1. palladium chromium niobium oxide PdCrNbO₆ in P4̄2₁m: DFT-r2SCAN ΔEf -1.94 eV atom⁻¹
2. scandium zirconium oxide Sc₄Zr₃O₁₂ in P1̄: DFT-r2SCAN ΔEf -3.78 eV atom⁻¹
3. spinel MgMn₂O₄ in I4₁/amd: r2SCAN+U ΔEf -2.33 eV atom⁻¹
4. Sc₃SeS₂ in P3̄m1: DFT-r2SCAN ΔEf -2.01 eV atom⁻¹
5. NaGeB3 in Pa-3: DFT-r2SCAN ΔEf -0.06 eV atom⁻¹
6. KFe(SeO3)2 in R-3: r2SCAN+U ΔEf -1.35 eV atom⁻¹
7. Lu₃O₄F in C2/c: DFT-r2SCAN ΔEf -3.78 eV atom⁻¹
8. barium lanthanum titanium oxide Ba₃LaTi₄O₁₂ in Im3̄m: DFT-r2SCAN ΔEf -3.46 eV atom⁻¹